Calculated properties

When Se replacing Ru at the coherent twin interface with (10-11) twin plane in Ru (P6_3/mmc, hexagonal) is calculated with r2SCAN meta-GGA, the Bader charge of Se (on the tighter site in the fault plane) is -0.37 e, the distance from Se to its nearest atom (on the tighter site in the fault plane) is 2.515 Å, the Bader charge of Se (far from the fault) is -0.34 e, the distance from Se to its nearest atom (far from the fault) is 2.667 Å and the relaxation volume (far from the fault) is 2.6 Å³.